First-principles data

Q: What does LDA on r2SCAN+rVV10 geometries give for an unsupported 6-cation-layer Hf₀.₅Zr₀.₅O₂ (101) slab cleaved from the tetragonal P42/nmc phase (indexed on a 3.6 × 3.6 × 5.2 Å cell, Hf and Zr in alternate planes, with 2 H2O taken up on each face, doped with 1 Sr for Hf and 1 O vacancy per 45 Å² cell, dopants in the outermost cation layer at the face with the higher vacuum level before doping) (remark: the same calculation in r2SCAN+rVV10 missed its lab check)?
A: The segregation energy relative to the film centre, negative if favourable is -1.202 eV per Sr.